DFT results

With r²SCAN, we obtain for a Zn atom (neighbours O at 1.89, 2.06, 2.07, 2.07 and 2.31 Å; nearest metal In at 2.98 Å; 3.09 Å from the defect) at interstitial H (charge +1; as a hydroxyl; nearest metals Zn at 2.3 Å, In at 2.5 Å, Zn at 2.6 Å, Ga at 2.6 Å and Zn at 2.8 Å) in amorphous InGaZnO4 (remark: not checked against measurements; a learned potential made the glass; without the cell's charged background, about 0.2 eV higher per unit of positive charge; with the core hole its sign may differ) an initial-state contribution to the Zn 1s binding energy shift from the average over Zn atoms in the defect-free film of 0.28 eV and an initial-state Zn 1s core-level shift (CLS) from the same atom's binding energy in the pristine structure of 0.27 eV. Calculations on a Zn atom (bonded to 5 O; 2.87 Å from the defect) at interstitial H (charge +1; as a hydroxyl; nearest metals Zn at 2.3 Å, Ga at 2.4 Å, Ga at 2.7 Å, Zn at 2.9 Å and Zn at 3.1 Å) in amorphous In-Ga-Zn oxide (In:Ga:Zn = 1:1:2) with r²SCAN (remark: not checked against measurements; a learned potential made the glass; includes a lasting rearrangement of the glass; without the cell's charged background, about 0.2 eV higher per unit of positive charge; with the core hole its sign may differ) yield an initial-state contribution to the Zn 1s binding energy shift from the average over Zn atoms in the defect-free film of 0.06 eV and an initial-state Zn 1s core-level shift (CLS) from the same atom's binding energy in the pristine structure of 0.25 eV.